With ωB97M-V//ωB97X-D3(BJ), we obtain for the gas-phase dissociation RhOCl2⁻ → RhCl2⁻ + O (remark: not checked against measurements; unsure, as CCSD(T) disagrees) a dissociation energy at 0 K of 3.36 eV. Calculations on the dissociation of gas-phase RuOBr₃⁺ into RuOBr₂⁺ and Br with ωB97M-V//ωB97X-D3(BJ) (remark: not checked against measurements) yield a dissociation energy at 0 K of 1.74 eV. With ωB97M-V//ωB97X-D3(BJ), we obtain for the gas-phase dissociation In(OSiH3)⁺ → In + SiH3O⁺ (rearranged) (remark: not checked against measurements) a dissociation energy at 0 K of 1.20 eV. Calculations on the gas-phase dissociation W(NtBu)⁺ → W⁺ + NtBu with ωB97M-V//ωB97X-D3(BJ) (remark: not checked against measurements) yield a dissociation energy at 0 K of 6.20 eV. With ωB97M-V//ωB97X-D3(BJ), we obtain for the gas-phase dissociation Mo(PH3)⁺ → Mo⁺ + PH3 (remark: not checked against measurements) a dissociation energy at 0 K of 1.55 eV. With ωB97M-V//ωB97X-D3(BJ), we obtain for the dissociation of gas-phase AlCl₂Br⁺ into AlCl₂⁺ and Br (remark: not checked against measurements) a dissociation energy at 0 K of 1.12 eV. With ωB97M-V//ωB97X-D3(BJ), we obtain for the gas-phase dissociation YH(NHMe)2⁻ → Y(NHMe)2⁻ + H (remark: not checked against measurements) a dissociation energy at 0 K of 2.66 eV. With ωB97M-V//ωB97X-D3(BJ), we obtain for the gas-phase dissociation Nb(NtBu)Br⁻ → Nb(NtBu)⁻ + Br (remark: not checked against measurements) a dissociation energy at 0 K of 4.65 eV. With ωB97M-V//ωB97X-D3(BJ), we obtain for the gas-phase dissociation VCl3(OEt)⁺ → VCl2(OEt)⁺ + Cl (remark: not checked against measurements) a dissociation energy at 0 K of 2.82 eV. With ωB97M-V//ωB97X-D3(BJ), we obtain for loss of AsH₃ from gas-phase WOF₄(AsH₃)⁺ to form WOF₄⁺ (remark: not checked against measurements) a dissociation energy at 0 K of 3.49 eV. With ωB97M-V//ωB97X-D3(BJ), we obtain for the gas-phase dissociation Te(vinyl)Cl⁺ → TeCl⁺ + C2H3 (remark: not checked against measurements) a dissociation energy at 0 K of 3.26 eV. Calculations on the gas-phase dissociation TaCl4(SMe)⁻ → TaCl4⁻ + SMe with ωB97M-V//ωB97X-D3(BJ) (remark: not checked against measurements; a ground state's spin is unsure) yield a dissociation energy at 0 K of 3.30 eV. With ωB97M-V//ωB97X-D3(BJ), we obtain for bond cleavage in gaseous ZrF₃(OH)⁻ yielding ZrF₂(OH)⁻ and a neutral F atom (remark: not checked against measurements) a dissociation energy at 0 K of 6.18 eV. With ωB97M-V//ωB97X-D3(BJ), we obtain for the gas-phase dissociation CH2SiH3⁺ (rearranged) → SiH3 + CH2⁺ (parent molecule: silylmethyl radical) (remark: not checked against measurements) a dissociation energy at 0 K of 7.64 eV. Calculations on the gas-phase dissociation B(OMe)2⁺ → B(OMe)⁺ + OCH3 with ωB97M-V//ωB97X-D3(BJ) (remark: not checked against measurements) yield a dissociation energy at 0 K of 6.62 eV. With ωB97M-V//ωB97X-D3(BJ), we obtain for the gas-phase dissociation Mo(NH2)3⁻ → Mo(NH2)2⁻ + NH2 (remark: not checked against measurements) a dissociation energy at 0 K of 3.33 eV. Calculations on the gas-phase dissociation GeCl3(NEtMe)⁺ → GeCl3 + NEtMe⁺ (rearranged) with ωB97M-V//ωB97X-D3(BJ) (remark: not checked against measurements; the ion is at best metastable) yield a dissociation energy at 0 K of -0.13 eV. Calculations on bond cleavage in gaseous CrCl₂⁻ yielding CrCl⁻ and a neutral Cl atom with ωB97M-V//ωB97X-D3(BJ) (remark: not checked against measurements; a ground state's spin is unsure) yield a dissociation energy at 0 K of 5.30 eV. Calculations on the gas-phase dissociation ZnCl(OtBu)⁺ → Zn(OtBu)⁺ + Cl with ωB97M-V//ωB97X-D3(BJ) (remark: not checked against measurements) yield a dissociation energy at 0 K of 3.30 eV. With ωB97M-V//ωB97X-D3(BJ), we obtain for the reaction FeF₂(CO)₂⁺(g) → FeF₂(CO)(g) + CO⁺(g) (remark: not checked against measurements; a ground state's spin is unsure) a dissociation energy at 0 K of 5.40 eV. With ωB97M-V//ωB97X-D3(BJ), we obtain for bond cleavage in gaseous SnBr₂I⁻ yielding SnBr₂⁻ and a neutral I atom (remark: not checked against measurements) a dissociation energy at 0 K of 3.03 eV. Calculations on the gas-phase dissociation GeMe3(NHMe)⁺ → GeMe3⁺ + NHMe with ωB97M-V//ωB97X-D3(BJ) (remark: not checked against measurements) yield a dissociation energy at 0 K of 2.03 eV. Calculations on the gas-phase dissociation SiMe3(O2CH)⁻ → SiMe3⁻ + O2CH with ωB97M-V//ωB97X-D3(BJ) (remark: not checked against measurements; the ion is at best metastable) yield a dissociation energy at 0 K of 3.68 eV. With ωB97M-V//ωB97X-D3(BJ), we obtain for the gas-phase dissociation Ru(CO)(PMe3)⁺ → Ru(CO) + PMe3⁺ (remark: not checked against measurements) a dissociation energy at 0 K of 3.67 eV. Calculations on the gas-phase reaction BiOCl⁻ → BiCl + O⁻ with ωB97M-V//ωB97X-D3(BJ) (remark: not checked against measurements) yield a dissociation energy at 0 K of 3.93 eV. With ωB97M-V//ωB97X-D3(BJ), we obtain for the gas-phase dissociation TiF4(OMe2)⁺ (in loosely held pieces) → TiF3(OMe2)⁺ + F (remark: not checked against measurements) a dissociation energy at 0 K of 2.23 eV. With ωB97M-V//ωB97X-D3(BJ), we obtain for NiH⁻(g) → Ni⁻(g) + H(g) (remark: not checked against measurements; the double hybrid and the other functionals disagree; a ground state's spin is unsure) a dissociation energy at 0 K of 2.25 eV. Calculations on the gas-phase dissociation BMeCl2⁺ → BMeCl⁺ + Cl with ωB97M-V//ωB97X-D3(BJ) (remark: not checked against measurements) yield a dissociation energy at 0 K of 0.93 eV. Calculations on the gas-phase dissociation GaHEt2⁺ → GaEt2 + H⁺ with ωB97M-V//ωB97X-D3(BJ) (remark: not checked against measurements) yield a dissociation energy at 0 K of 8.55 eV. With ωB97M-V//ωB97X-D3(BJ), we obtain for the gas-phase dissociation AuMe(CO)⁺ → Au(CO) + CH3⁺ (remark: not checked against measurements) a dissociation energy at 0 K of 4.10 eV. Calculations on the gas-phase dissociation MgCl(OEt)⁻ → MgCl⁻ + OEt with ωB97M-V//ωB97X-D3(BJ) (remark: not checked against measurements; a structure keeps a stray imaginary mode) yield a dissociation energy at 0 K of 3.00 eV. Calculations on the gas-phase dissociation EtNH2⁺ → C2H5⁺ + NH2 (parent molecule: ethylamine) with ωB97M-V//ωB97X-D3(BJ) (remark: not checked against measurements) yield a dissociation energy at 0 K of 2.87 eV.